First-principles data

| formula | space group | method | remark | ΔHf [eV per atom] |
|---|---|---|---|---|
| orthorhombic ordered Hf₀.₅Zr₀.₅PdGe | Pmn2₁, no. 31 | LDA | doubtful: it includes the strain energy of another functional's geometry | -0.93 |
| monoclinic ordered In₀.₆Al₀.₂Ga₀.₂P₀.₂As₀.₈ | C2, no. 5 | HSE06 | - | -0.42 |
| monoclinic LuScCF₂ | C2/m, no. 12 | PET-MAD-S 1.6+D3(BJ) (machine-learned potential) | - | -2.73 |
| tetragonal Fe₄Pt₅Pd | P4/mmm, no. 123 | MS-B86bl | doubtful: it includes the strain energy of another functional's geometry | -0.28 |